First-principles data

DFT (LDA) gives HfV8Mo2W (P3m1) (at 10 GPa) an electronic DOS in a window of about ±0.4 eV centered on the Fermi energy of 0.800 states/eV per atom.